Task: estimate the r2SCAN+rVV10 result for the etch step (*Si)2(*SiBr)SiBr + HF(g) → (*Si)2(*SiBr)SiF + HBr(g) (HF replacing Br) on (100) silicon with a 2×1 dimer reconstruction and every dimer atom singly Br-terminated (lateral cell size: 1.18 nm²) (remark: its k-points omit Γ, so the gap may be too wide).
Answer: highest occupied level of the slab (before the step, relative to vacuum) -5.95 eV, lowest unoccupied level of the slab (before the step, relative to vacuum) -4.47 eV and highest occupied level of the slab (after the step, with any gaseous product gone, relative to vacuum) -6.03 eV